[r²SCAN+rVV10 with HSE06 band edges] Ba4TiSb4 [P42/nmc], interstitial H, in the growth that favours it most: defect formation energy E^f for a mid-gap Fermi level = 1.18 eV
[r²SCAN with HSE06 band edges] orthorhombic Lu2Mo3O12, Mo-on-Lu antisite (Mo_Lu), in the growth that favours it most: defect formation energy E^f for a mid-gap Fermi level = 0.23 eV
[r²SCAN with HSE06 band edges] InN [F-43m], C on N's site, in equilibrium with the phases into which the crystal would decompose (remark: further charges may be stable): defect formation energy E^f for a mid-gap Fermi level = 3.01 eV
[r²SCAN with HSE06 band edges] MgCu2SiTeSe3 [Cm, #8], Dy-on-Cu substitution, growth conditions giving the lowest defect formation energy (remark: further charges may be stable): defect formation energy E^f for a mid-gap Fermi level = 3.23 eV